1. Cs2Np2(PO4)F7 (space group P21/c): r2SCAN meta-GGA formation energy -3.44 eV per atom
2. La₂ZrPt₃Ge₄ (space group P-4m2, No. 115): r2SCAN meta-GGA plasma frequency 3.05 eV, root-mean-square Fermi velocity 4.19 ×10⁵ m/s, λ × ρ_0 26.6 ×10⁻¹⁶ Ω m², plasma frequency along the direction where it is lowest 1.05 eV, maximum plasma energy ħω_p 3.67 eV, ρ × λ (best axis) 19.1 ×10⁻¹⁶ Ω m²
3. SrMgPd (space group P4/nmm, No. 129): r2SCAN meta-GGA calculated VBM–CBM gap 0.00 eV
4. Cs₂RbSb₂Cl₉ (space group P-3m1, No. 164): r²SCAN+rVV10 distance to the convex hull 6 meV atom⁻¹, atomisation energy per atom 3.10 eV per atom, volumetric mass density 3.42 g/cm³, SOC-corrected formation energy -1.686 eV per atom